First-principles data

Crystal & Case & Method & Wiberg bond order from Mo to Cl & Lowest Wiberg bond order from Mo to hydroxide & Highest Wiberg bond order from Mo to hydroxide & Wiberg bond order from Mo to water \\
\hline
[MoCl(OH)$_{4}$(H$_{2}$O)]⁻ in aqueous solution & distorted octahedral, triplet & ωB97M-V/SMD//B3LYP-D4 with no outer waters & 0.45 & 0.60 & 0.82 & 0.21 \\